Simulation summary

At the r²SCAN level, Cs<sub>3</sub>AcTa<sub>2</sub>O<sub>8</sub> (P-3m1) shows a mean Bader basin volume V<sub>Bader</sub> of Cs of 36.3 Å³, a mean Bader basin volume V<sub>Bader</sub> of Ac of 22.3 Å³, a mean Bader basin volume V<sub>Bader</sub> of Ta of 12.0 Å³ and a mean Bader basin volume V<sub>Bader</sub> of O of 19.8 Å³.
According to r²SCAN+rVV10, Y<sub>6</sub>RhBr<sub>10</sub> (P-1) has a mean Bader basin volume V<sub>Bader</sub> of Y of 16.2 Å³, a mean Bader basin volume V<sub>Bader</sub> of Rh of 36.7 Å³ and a mean Bader basin volume V<sub>Bader</sub> of Br of 38.4 Å³.
At the r²SCAN level, LaYMg14 (P-6m2) shows a mean Bader basin volume V<sub>Bader</sub> of La of 44.6 Å³, a mean Bader basin volume V<sub>Bader</sub> of Y of 40.9 Å³ and a mean Bader basin volume V<sub>Bader</sub> of Mg of 22.3 Å³.
At the r²SCAN level, MgAg2Au8 (C2/m) shows a mean Bader basin volume V<sub>Bader</sub> of Mg of 5.5 Å³, a mean Bader basin volume V<sub>Bader</sub> of Ag of 15.6 Å³ and a mean Bader basin volume V<sub>Bader</sub> of Au of 19.3 Å³.
According to r²SCAN, BaAuF4 (I4/mcm) has a mean Bader basin volume V<sub>Bader</sub> of Ba of 23.8 Å³, a mean Bader basin volume V<sub>Bader</sub> of Au of 21.3 Å³ and a mean Bader basin volume V<sub>Bader</sub> of F of 15.4 Å³.
According to r²SCAN+rVV10, Zn(H<sub>2</sub>PO<sub>4</sub>)<sub>2</sub>·2H<sub>2</sub>O (P2<sub>1</sub>/c) has a mean Bader basin volume V<sub>Bader</sub> of Zn of 8.8 Å³, a mean Bader basin volume V<sub>Bader</sub> of H of 1.4 Å³, a mean Bader basin volume V<sub>Bader</sub> of P of 2.8 Å³ and a mean Bader basin volume V<sub>Bader</sub> of O of 15.7 Å³.
At the r²SCAN level, Nb3Si (I-4) shows a mean Bader basin volume V<sub>Bader</sub> of Nb of 16.6 Å³ and a mean Bader basin volume V<sub>Bader</sub> of Si of 18.5 Å³.
At the r²SCAN level, NiGaSi (F-43m) shows a mean Bader basin volume V<sub>Bader</sub> of Ni of 13.5 Å³, a mean Bader basin volume V<sub>Bader</sub> of Ga of 12.9 Å³ and a mean Bader basin volume V<sub>Bader</sub> of Si of 15.1 Å³.